PbSe2 (lead diselenide) in No. 227
functional: r2SCAN
formation energy from the elements: -0.1 eV per atom

MgRhSn2 in No. 63
functional: r2SCAN
formation energy from the elements: -0.4 eV per atom

Ti3Ta2C4 in No. 164
functional: r2SCAN
formation energy from the elements: -0.9 eV per atom

Cs2PtC2 in No. 164
functional: r2SCAN
formation energy from the elements: -0.2 eV per atom